Calculated properties

| Formula | Symmetry | Case | Theory | Result |
|---|---|---|---|---|
| Pt5Pd2Zn | I4/mmm, No. 139 | +1.2% biaxial strain in the (100) plane | PET-OMAD-S (machine-learned potential) | energy difference ΔE with respect to the unstrained lattice 2.432 meV/atom; average in-plane stress (tensile positive) 2.147 GPa |
| Hg3TeSe2 | Cmc2_1, No. 36 | -1% uniaxial strain along [001] | r2SCAN | energy difference ΔE with respect to the unstrained lattice 0.580 meV/atom; uniaxial stress (tension positive) -0.575 GPa |
| CaCd2P2 | P-3m1, No. 164 | +1% biaxial strain in the (0001) plane | LDA | energy difference ΔE with respect to the unstrained lattice 1.938 meV/atom; average in-plane stress (tensile positive) 1.531 GPa |
| ordered MgSe0.125Te0.875 | Pmm2, No. 25 | +4.5% uniaxial strain along [010] | CHGNet 0.3.0 (machine-learned potential) | energy difference ΔE with respect to the unstrained lattice 3.516 meV/atom; uniaxial stress (tension positive) 0.693 GPa |
| ordered Si0.5Ge0.5 | P-6m2, No. 187 | +1.5% biaxial strain in the (10-10) plane, other dimensions held | PET-MAD-S 1.6 (machine-learned potential) | energy difference ΔE with respect to the unstrained lattice 5.813 meV/atom; average in-plane stress (tensile positive) 2.756 GPa |
| antiperovskite Sr3SnO | Pm-3m, No. 221 | -3% biaxial strain in the (001) plane | LDA | energy difference ΔE with respect to the unstrained lattice 19.07 meV/atom; average in-plane stress (tensile positive) -4.317 GPa |
| AgPtAu6 | I4/mmm, No. 139 | +0.75% biaxial strain in the (110) plane | PET-OMat-S (machine-learned potential) | energy difference ΔE with respect to the unstrained lattice 0.314 meV/atom; average in-plane stress (tensile positive) 0.412 GPa |
| Ti2Cr2CN3 | Cmm2 | +1% uniaxial strain along [001] | MACE-MPA-0 (machine-learned potential) | energy difference ΔE with respect to the unstrained lattice 0.778 meV/atom; uniaxial stress (tension positive) 2.728 GPa |
| ScNi2Pt2Au | Imm2, No. 44 | +2.4% biaxial strain in the (001) plane, other dimensions held | PET-MAD-S 1.6 (machine-learned potential) | energy difference ΔE with respect to the unstrained lattice 18.93 meV/atom; average in-plane stress (tensile positive) 7.911 GPa |
| RaAs2O6 | P-31m, No. 162 | +0.8% uniaxial strain along [1-100] | PET-MAD-S 1.6 (machine-learned potential) | energy difference ΔE with respect to the unstrained lattice 0.469 meV/atom; uniaxial stress (tension positive) 1.361 GPa |
| NaBeAs | P6_3/mmc, No. 194 | +2% biaxial strain in the (10-10) plane | r2SCAN | energy difference ΔE with respect to the unstrained lattice 5.135 meV/atom; average in-plane stress (tensile positive) 2.121 GPa |
| elpasolite cesium silver bismuth bromide | - | +3% biaxial strain in the (111) plane | TPSS | energy difference ΔE with respect to the unstrained lattice 5.225 meV/atom; average in-plane stress (tensile positive) 0.743 GPa |